Calculated properties

| Formula | System | Functional | Remark | Depth of EF below the valence-band edge for rigid undoped-host bands with the same hole count [eV] | Rigid-band DOS at EF of the host at the same p-type carrier concentration [per eV per cm³] |
|---|---|---|---|---|---|
| Si (Fd-3m) with Be on 3.12% of the Si sites (1.5×10²¹ cm⁻³) | periodic array of neutral dopants, at the undoped r2SCAN lattice, no spin-orbit coupling | r2SCAN | not checked against measurements | 0.601 | 8.7e+21 |